{"compound": "UPt2In", "space_group": "I4/mmm", "system": "+2% biaxial strain in the (001) plane", "method": "OFR2", "density of states N(E) averaged over approximately E_F ± 0.4 eV [states/eV per atom]": 1.235, "largest single-site spin moment (m_max) [μB]": 1.873}
{"compound": "HfMoNb intermetallic", "space_group": "P4/nmm, #129", "method": "MS2", "density of states N(E) averaged over approximately E_F ± 0.2 eV [states/eV per atom]": 1.223}
{"compound": "CsLaGe2O6", "space_group": "P4/mmm", "method": "r2SCAN", "E_f [eV per atom]": -2.18}
{"compound": "Ca4Bi2O", "space_group": "I4/mmm", "system": "+1.5% biaxial strain in the (100) plane", "method": "GLLB-SC", "theoretical minimum direct band gap [eV]": 2.175}
{"compound": "CuOF", "space_group": "C2/m", "method": "rVV10", "magnetic moment per atom [Bohr magnetons per atom]": 0.29}
{"compound": "InGa3BSb5", "space_group": "R3m, #160", "method": "vdW-DF-cx", "density of states N(E) averaged over approximately E_F ± 0.2 eV [states/eV per atom]": 0.054}
{"compound": "Sc3Ga intermetallic", "space_group": "I4/mmm, #139", "method": "TPSS", "remark": "doubtful: it includes the strain energy of another functional's geometry", "E − E(P63/mmc) [meV/atom]": 52.85}
{"compound": "TiTa2NiSi4 (titanium tantalum nickel silicide)", "space_group": "Pmm2, #25", "method": "PBEsol", "lowest optical-branch frequency at the BZ center (negative for an imaginary mode) [1/cm]": 85.30}